Simulation summary

reaction Ir(EtCp)(chd)* → Ir(EtCp)* + chd* on Ir(211) precovered with 7.7 CO per nm², 1.82 nm² cell, chd: 1,3-cyclohexadiene by rev-vdW-DF2 (remark: this method missed its lab check on clean surfaces' barriers; the barrier may be far too high, as the path may not begin at the reactant's lowest pose; the saddle has no imaginary mode on a rigid slab; the clean surface's value is doubtful) => energy of the transition state less that on the clean surface, both relative to the gas 3.41 eV